[HSE06 with spin-orbit coupling] tetraindium triselenide (Pnnm): relative weight of the Rashba component in the HSE06 conduction-band-edge spin texture = 0.00 %, valley splitting Δ_v of the valence band edge at the HSE06 level = 0.000 meV, difference between the minimum direct gap and the fundamental gap (HSE06+SOC) = 0.02 eV